DFT results

Cu2O(100) with a bridging OH density of 5.6 nm⁻², as a model of the native oxide on Cu, reaction O-H* + Mo(cht)(CO)3 → O-Mo(CO)3(cht·H)* (Mo(cht)(CO)3 = tricarbonyl(cycloheptatriene)molybdenum), 1.43 nm² cell by r²SCAN+rVV10 -> final-state (FS) bond length of the new H–C bond 1.10 angstrom, final-state (FS) bond length of the new Mo–O bond 2.13 angstrom
the gas-phase silylation Sn(CH3)4 + SiH4 → Sn(SiH3)(CH3)3 + CH4 by transition-state theory with Eckart tunneling on ωB97M-V//ωB97X-D3(BJ) (remark: not checked against measurements) -> log10 k_HPL at 100 °C (k in cm³/molecule/s) -50.3, log10 k_HPL at 200 °C (k in cm³/molecule/s) -42.4, log10 k_HPL at 300 °C (k in cm³/molecule/s) -37.0, log10 k_HPL at 400 °C (k in cm³/molecule/s) -33.2
boron–iodine neutral-atom pair in isolation, lowest electronic state found, head-on collision, by centre-of-mass energy by scalar-relativistic PBE0 (remark: not checked against measurements) -> r_min at 1000 eV 0.4105 angstrom, r_min at 3000 eV 0.2576 angstrom
calcium–mercury neutral-atom pair in isolation, lowest electronic state found, relative to the separate atoms by scalar-relativistic LDA (remark: not checked against measurements) -> two-body interaction energy at 0.7 Å separation 711.8 eV, two-body interaction energy at 0.8 Å separation 424.1 eV, two-body interaction energy at 0.9 Å separation 262.3 eV, two-body interaction energy at 1 Å separation 167.8 eV, two-body interaction energy at 1.1 Å separation 109.9 eV, two-body interaction energy at 1.2 Å separation 73.17 eV
Ir(111) with 1.0 O/nm² on the terrace, etch step *IrO + *O → IrO2(g) (the Ir is an adatom, and takes O from the terrace), 1.02 nm² cell by RPBE//r²SCAN+rVV10 (remark: not checked against measurements; a higher saddle may lie on the way) -> E_act 0.93 eV, reverse barrier from the adsorbed products 0.43 eV
gas-phase electron-impact dissociative ionization Mn(OAc) + e⁻ → OAc⁺ (rearranged) + Mn + 2e⁻ by PBE0-D3(BJ)//ωB97X-D3(BJ) (remark: not checked against measurements) -> reaction threshold energy from thermochemistry at 0 K 11.64 eV
one Au atom on free-standing monolayer 1T-SnS2 with one S vacancy in the upper face by HSE06+rVV10 on r²SCAN+rVV10 geometries (remark: not checked against measurements) -> top-to-bottom penetration barrier (Eb) from the as-landed adsorbed state 1.41 eV, permeation barrier through the sheet from the lower side, relative to the adsorption site where the atom lands 1.26 eV
gas-phase dissociative ionization e⁻ + AlCl2(NHMe) → AlCl2⁺ + NHMe + 2 e⁻ by r²SCAN-D4//ωB97X-D3(BJ) (remark: not checked against measurements) -> reaction threshold energy from thermochemistry at 0 K 11.93 eV